Computed values

L12 ZrAl3 (Pm-3m)
functional: r2SCAN+rVV10
density of states within about 0.4 eV of the Fermi level: 0.427 states/eV per atom